## Ba2N (space group R-3m), r2SCAN lattice parameters and atomic positions
LAK results
remark: without dispersion, so weakly bound layers or chains may lie too far apart
mean Fermi velocity: 4.14 ×10⁵ m/s

## diamond (C), Se on a lattice site, neutral charge state
r2SCAN results
distance from Se to C (the 3 nearest C): 1.83 Å
stretching force constant between Se and C (the 3 nearest C): 14.6 eV/Å²
distance from Se to C (the 4th nearest C): 1.90 Å
stretching force constant between Se and C (the 4th nearest C): 10.9 eV/Å²

## clean amorphous InGaZnO4 surface, C atom (bonded to 2 H and 2 C) of intact adsorbed (3-dimethylaminopropyl)dimethylindium, 0.86 nm⁻² coverage
HSE06 ΔSCF on r²SCAN+rVV10 geometries results
remark: its lab check passed, but had no case like this; one small patch, and a learned potential made the glass; partly dissociated, with a bond stretched by over 18%; at best metastable, as a reacted form is lower
core-level C 1s binding energy (from the vacuum level of the adsorbate-free surface, calibrated to one measured line): 290.87 eV

## wurtzite-structure AlN with 16.7% of its cation sites occupied by B, (0001) film, equibiaxial strain 0%, one SQS realization, cell contents Al40B8N48
r²SCAN+rVV10 results
remark: not checked against measurements
longitudinal sound speed along c at open circuit: 11.23 km/s

## hydroxylated m-ZrO2(-111) with 4.5 bridging OH/nm², reaction O-H* + Ru(tmm)(CO)3 → O-Ru(CO)3(tmm·H)* (Ru(tmm)(CO)3 = tricarbonyl(trimethylenemethane)ruthenium) at a full inhibitor layer of trimethoxy(propyl)silane (bound by Si(nPr)(OMe)3 + H* → SiC5H13O2* + CH4O; 2.3 per nm²), surface cell area 1.33 nm², p = 10 Pa
transition-state theory on rev-vdW-DF2//r²SCAN+rVV10 results
remark: not checked against measurements; from a constrained structure, not a true saddle; the final products' energy is unknown; with estimated vibrations
log10 of the net rate per site in s⁻¹, ignoring competing reactions (150 °C): -41.1
log10 of the net rate per site in s⁻¹, ignoring competing reactions (250 °C): -33.4
log10 of the net rate per site in s⁻¹, ignoring competing reactions (350 °C): -28.1

## gaseous TiI, name: titanium monoiodide
B2GP-PLYP-D3(BJ)//ωB97X-D3(BJ) results
remark: not checked against measurements; probably a little low, as the bonds to iodine come out too short
vertical electron affinity: 1.16 eV
anion vertical detachment energy: 1.30 eV

## cluster of 4 Au atoms on Mo(110), most favorable adsorption geometry found, cluster unreacted with the surface
r²SCAN+rVV10 results
remark: this method missed its lab check; a larger cell may hold a lower, longer shape
binding energy per atom against isolated adatoms (positive if bound): 0.08 eV
energy to detach one atom as an isolated adatom: 0.13 eV
energy per atom relative to the bulk metal: -0.40 eV
binding energy per atom against free atoms (positive if bound): 4.22 eV
energy to split into adsorbed clusters of 2 and 2 atoms: 0.17 eV

## Be-substituted polar orthorhombic ZrO2 with Be on 3.12% of cation sites and 1.56% of the O sites vacant to compensate it, (001) film, equibiaxial strain 0%, one SQS realization, cell contents Zr31BeO63
r2SCAN results
remark: not checked against measurements
mean static permittivity (at fixed strain): 27.8
static permittivity normal to the film (at fixed strain): 32.5
mean optical permittivity: 4.94
static permittivity along the long axis a (at fixed strain): 22.3
static permittivity along b (at fixed strain): 28.4
static permittivity along the polar axis c (at fixed strain): 32.5

## β-Si3N4(0001) with 6.0 × 10¹⁴ NH2/cm² and 6.0 × 10¹⁴ NH/cm², etch step (*N)ZrF3 + H2O(g) → *NH + ZrF3(OH)(g) (H2O breaking the last Zr-N back bond; once the site has reacted with 2 HF; Zr in place of the reacting Si atom; the site also has a dative bond to *NH2), A_cell = 1.50 nm²
transition-state theory on rev-vdW-DF2//r²SCAN+rVV10 results
remark: r2SCAN+rVV10 missed its lab check on barriers; the products lie above the transition state
log10 of the rate of crossing the barrier in s⁻¹ (from the gas at 1 Torr, per free site, 25 °C): 0.0
log10 of the rate of crossing the barrier in s⁻¹ (from the gas at 1 Torr, per free site, 250 °C): 0.5
log10 of the rate of crossing the barrier in s⁻¹ (from the gas at 1 Torr, per free site, 600 °C): 0.8
log10 of the rate constant of crossing the barrier in s⁻¹ (from the adsorbed state, 25 °C): 4.3
log10 of the rate constant of crossing the barrier in s⁻¹ (from the adsorbed state, 250 °C): 7.8
log10 of the rate constant of crossing the barrier in s⁻¹ (from the adsorbed state, 600 °C): 9.6

## a 4-atom Ti cluster on bare β-Mo2N(001), lowest heaped or upright form
PBEsol results
shortest Ti-Ti distance within the cluster: 2.62 Å
shortest distance to a surface N atom: 2.01 Å
net Bader charge on the cluster: 1.86 e
net Hirshfeld spin moment on the cluster: 3.4 μB
adhesion energy against the free cluster frozen in this shape (positive if bound): 9.96 eV

## gas-phase reaction Zr(N(CH3)2)4 + SiH3NHSiH3 → Zr(N(SiH3)2)(N(CH3)2)3 + HN(CH3)2, second reactant: a molecular model of an imide bridge; surface modeled: silicon nitride
ωB97X-D3(BJ) results
Zr-N distance (reacting bond in the first reactant): 2.05 Å
Zr-N Mayer bond order (reacting bond in the first reactant): 0.90
Hirshfeld charge on the Zr in the first reactant: 0.67 e
H-N distance (reacting bond in the second reactant): 1.01 Å
H-N Mayer bond order (reacting bond in the second reactant): 0.91

## amorphous In-Ga-Zn oxide (In:Ga:Zn = 1:1:4), Zn atom (bonded to 4 O; 2.57 Å from the defect) at an O vacancy (charge +2; the missing O was bonded to 1 In and 3 Zn; nearest metals Zn at 2.0 Å, Zn at 2.3 Å, In at 2.4 Å, Zn at 2.6 Å and Zn at 3.3 Å)
r2SCAN results
remark: such values missed their lab check; a learned potential made the glass
quadrupole coupling C_Q of ⁶⁷Zn: 20.3 MHz
field-gradient asymmetry η: 0.42

## pristine a-HfO2 after substitution of S for 7.5 O/nm², 1.20 nm² slab cell
r²SCAN+rVV10 results
remark: a rebuilt layer, which a real surface needn't reach; one patch of a glass that a learned potential made; the slab may be too thin
mean Bader charge before the modification (surface Hf bonded to 1 S of the added atoms): 2.68 e
mean Bader charge after the modification (surface Hf bonded to 1 S of the added atoms): 2.61 e
mean length of the intact back bonds to O before the modification (surface Hf bonded to 1 S of the added atoms): 2.105 Å
mean length of the intact back bonds to O after the modification (surface Hf bonded to 1 S of the added atoms): 2.109 Å

## α-cristobalite SiO2(101) with 4.9 single silanols per nm², Cl atom (in AlClH2N; bonded to Al) of the adsorbed product of the step O-AlCl2* + NH3 → O-AlCl(NH2)* + HCl (earlier: AlCl3 monomer binds at O-H and loses Cl as HCl), coverage 0.61 per nm²
HSE06 ΔSCF on r²SCAN+rVV10 geometries results
remark: its lab check passed, but had no case like this; the product may have lower forms
core-level Cl 2p3/2 binding energy (from the vacuum level of the adsorbate-free surface, calibrated to one measured line): 205.06 eV

## clean Si(001)-2×1, strained by −3.0% in its plane, neutral C atom on Si's site, A_cell = 2.22 nm²
r²SCAN+rVV10 results
remark: this method missed its lab check
segregation energy from the ninth atomic layer to the top atomic layer (negative if favourable): -0.51 eV
segregation energy from the ninth atomic layer to the second atomic layer (negative if favourable): -0.19 eV
segregation energy from the ninth atomic layer to the third atomic layer (between the dimer rows) (negative if favourable): 0.32 eV
segregation energy from the ninth atomic layer to the fourth atomic layer (between the dimer rows) (negative if favourable): 0.27 eV
segregation energy from the ninth atomic layer to the fourth atomic layer (under a dimer row) (negative if favourable): -0.62 eV
segregation energy from the ninth atomic layer to the sixth atomic layer (negative if favourable): -0.06 eV

## gas-phase reaction LaF → La + F
PBE0-D3(BJ) results
remark: not checked against measurements; spin-orbit coupling is treated only roughly; a ground state's spin is unsure
bond dissociation enthalpy at 298 K: 643.3 kJ/mol
reaction entropy at 298 K and 1 bar: 102 J/(mol K)

## Ga dangling bond (backed by three As) with added F near the interface of Al2O3 on In0.5Ga0.5As(110), 0.8 Å into the In0.5Ga0.5As from interface 2, lower (110) face of In0.5Ga0.5As against Al2O3
HISS results
remark: one site in one model; shallow levels aren't counted; a lower structure may be missing; a nearby site is lower; a lower state of another sort isn't counted
stable charge across the gap of In0.5Ga0.5As: 0.00 e

## free pair of neutral arsenic and hafnium atoms, lowest electronic state found, head-on collision, vs. center-of-mass energy
scalar-relativistic LDA results
remark: not checked against measurements
distance of closest approach (at 300 eV): 0.892 Å
distance of closest approach (at 1000 eV): 0.665 Å
distance of closest approach (at 3000 eV): 0.4894 Å

## aqueous cleavage of the Ge-Ge bond of Ge(GeH3)(OH)2-GeH3 (a cluster model of germanium) by water (helped by F⁻), 3 extra explicit H2O, [etchant] = 1 M, associative alternative to the lowest pathway found
LC-ωPBE-D3(BJ)/SMD//B3LYP-D4 results
remark: this method missed its lab check; ωB97M-V's barriers for Ge and SiGe are far above those from measured etch rates
Gibbs energy barrier at 25 °C (largest rise from the reactants or any minimum reached first): 134.7 kJ/mol

## surface formed by adsorbing HCl on bare GaN(10-10) at an areal density of 4.1 nm⁻², 0.99 nm² slab cell
RPBE//r²SCAN+rVV10 results
shift of the vacuum level from the unmodified surface (against the potential deep in the slab): 1.37 eV

## gas-phase dissociative attachment (e + Sn(NH2)2 → NH2 + Sn(NH2)⁻)
ωB97M-V//ωB97X-D3(BJ) results
remark: not checked against measurements
thermochemical threshold energy at 0 K: 2.70 eV

## 2nd Si-N hydrolysis intermediate (Si nitride model cluster: SiF3-NHSiH3, assisting species: HF, solvent: water), 3 further explicit waters, etchant at 1 mol/L, associative path; at this point: adduct
B3LYP-D4/C-PCM results
Si-N distance (bond to the leaving group): 1.958 Å
Si-O distance (new bond): 1.645 Å
angle between the new bond and the bond to the leaving group: 88 degrees

## the reaction Al(N(CH3)2)(Cp)* → Al(N(CH3)2)* + (Cp)* on Al/Ni-terminated NiAl(110)
harmonic transition-state theory on r²SCAN+rVV10//rev-vdW-DF2 results
remark: the same calculation in rev-vdW-DF2 missed its lab check on barriers; no saddle was found on the path
log10 of the forward rate constant in s⁻¹ (200 °C): 4.8
log10 of the forward rate constant in s⁻¹ (300 °C): 6.6
log10 of the forward rate constant in s⁻¹ (400 °C): 7.8
log10 of the backward rate constant in s⁻¹ (300 °C, per site at unit coverages): 9.2

## gas-phase dissociative ionization e⁻ + 1,2,4,5-C6H2F4 → C6HF4 (SMILES Fc1[c]c(F)c(F)cc1F) + H⁺ + 2 e⁻, parent molecule: 1,2,4,5-tetrafluorobenzene
r²SCAN-D4//ωB97X-D3(BJ) results
thermochemical threshold energy at 0 K: 18.42 eV

## gaseous FeCpEt(CO), name: carbonyl(cyclopentadienyl)(ethyl)iron
ωB97M-V without VV10//ωB97X-D3(BJ) results
remark: not checked against measurements; a ground state's spin is unsure
mean static electronic polarizability: 17.3 Å³

## Ge (space group Fd-3m), Tl on Ge's site at the coherent twin boundary on (111), charge -1, relative to its site in the bulk
r²SCAN (VASP) results
remark: not checked against measurements
site energy (1.2 Å from the fault's middle, in hexagonal stacking): -0.034 eV
site energy (2.1 Å from the fault's middle, in cubic stacking): 0.006 eV
site energy (4.5 Å from the fault's middle, in cubic stacking): 0.006 eV
site energy (5.3 Å from the fault's middle, in cubic stacking): 0.004 eV

## clean rutile-SnO2(110) slab, surface Sn atom (bonded to 6 O; 1.2 Å below the surface's top heavy atom; one of 6 alike)
r²SCAN+rVV10 results
shortest bond length Sn-O: 1.98 Å
longest bond length Sn-O: 2.16 Å

## electron-induced heterolytic cleavage ZrCl2Br2 → ZrCl2Br⁺ + Br⁻ in the gas phase
PBE0-D3(BJ)//ωB97X-D3(BJ) results
remark: not checked against measurements
thermochemical threshold energy at 0 K: 8.69 eV

## gas-phase reaction Al(N(CH3)2)(C2H5)2 → AlH(C2H5)2 + CH3NCH2
rev-vdW-DF2//PBE0-D3(BJ) results
remark: the same calculation in ωB97M-V missed its lab check on main-group barriers; the saddle lies below the separated products
activation enthalpy at 298 K (one step): 136.1 kJ/mol

## vacant N site near the interface of Si3N4 on both polar faces of GaN, 1.5 Å into the amorphous Si3N4 from interface 1, the Ga face, (0001), of GaN against Si3N4, total charge +2, reaction: H in the N vacancy → the vacancy + H on a nearby anion
r²SCAN + harmonic transition-state theory results
remark: one path at one site in one model; only H's modes are counted; no tunnelling; not checked against measurements
kinetic isotope effect on the forward rate, hydrogen over deuterium (at 125 °C): 2.4
kinetic isotope effect on the forward rate, hydrogen over deuterium (at 400 °C): 1.8
kinetic isotope effect on the reverse rate, hydrogen over deuterium (at 125 °C): 5.2
kinetic isotope effect on the reverse rate, hydrogen over deuterium (at 400 °C): 2.7

## polar orthorhombic (Pca21) ZrO2 with Ba on 3.12% of the cation sites and compensating vacancies on 1.56% of the O sites, (001) film at -3% biaxial strain, one quasi-random Zr31BaO63 cell, single domain, axis 1 the long one and 3 along the polarization as counted from fluorite
LDA results
remark: not checked against measurements; functionals disagree widely
piezoelectric constant e33: -1.08 C/m²

## monolayer MoSe2 capped with one layer of H-WSTe (inner S, central W, outer Te) in the AbA CbC arrangement, sites labeled bottom to top, uppercase for anions and lowercase for cations, strained to the same lattice parameter
HSE06 on r²SCAN+rVV10 geometries results
remark: not checked against measurements
calculated band gap: 1.15 eV